orthorhombic CdIn$_{2}$GeN$_{4}$ in #31 by the study of doping limits (r2SCAN, against HSE06's band edges) → Fermi-level limit for hole doping, measured upward from the top of the valence band 2.20 eV, n-type pinning energy below the CBM -1.68 eV, doping limit (lesser of n-type and p-type) -1.68 eV
triclinic MgMo$_{3}$S$_{4}$ in #2 by HSE → calculated smallest valence-to-conduction band separation at the same k-point 2.00 eV
cubic LiPdTe in #216, (110) facet by r²SCAN → γ$_{surf}$ 0.62 J/m2
trigonal BaTa$_{2}$O$_{6}$ in #162 by HSE → average volume per atom 15.7 Å³ per atom
orthorhombic Ba$_{3}$Ga$_{2}$N$_{4}$ in #52 by r²SCAN → mass per unit volume 6.16 g/cm^3, E$_{compound}$ − E$_{competing}$ phases -21 meV atom⁻¹, crystal binding energy relative to isolated atoms 4.16 eV atom⁻¹; vs lab value: density = 6.148 g/cm³ (orthorhombic, calculated from X-ray cell)
orthorhombic SiH$_{2}$ in #63 by HSE → average volume per atom 18.7 Å³ per atom
orthorhombic Zn$_{2}$AlO$_{2}$N in #29, (130) facet by r²SCAN → γ$_{surf}$ 1.56 J/m2
Co2Te3O8 in C2/c, (111) surface by r²SCAN → adsorption energy for H$_{2}$O bound to a cationic metal or metalloid centre -0.86 eV, adsorption energy for NH$_{3}$ bound to a cationic metal or metalloid centre -1.13 eV, E$_{ads}$(H$_{2}$O) − E$_{ads}$(NH$_{3}$) on a metal or metalloid ion 0.27 eV
rhombohedral Cs$_{10}$Mo$_{6}$N$_{15}$ in #167 by r²SCAN → net spin moment 0.00 μ_B/atom
cubic As$_{4}$O$_{6}$ by HSE → calculated E$_{gap}$ 5.38 eV; vs lab value: band gap = 4.0 eV (senarmontite type)
monoclinic PbGeS$_{2}$ in #11, (100) facet by r2SCAN+rVV10 → γ$_{surf}$ 0.24 J/m2
triclinic In$_{18}$VMo$_{2}$O$_{36}$ in #1 by HSE → calculated E$_{gap}$ 2.12 eV
monoclinic Li$_{2}$ZrO$_{3}$ in #15, (131) facet by r²SCAN → γ$_{surf}$ 0.98 J/m2
Zn16AsSe15 in Cm by r2SCANh → maximum on-site magnetic moment 0.23 μB, magnetization 0.02 T
rhombohedral RbHoTe$_{2}$ in #166 by r2SCAN+rVV10 → formation enthalpy -1.64 eV atom⁻¹
Y3Ag4Zn4 in Immm by r²SCAN → mass per unit volume 7.18 g/cm^3, E$_{compound}$ − E$_{competing}$ phases 64 meV atom⁻¹, crystal binding energy relative to isolated atoms 3.00 eV atom⁻¹, density of states at the Fermi energy 0.61 per eV per atom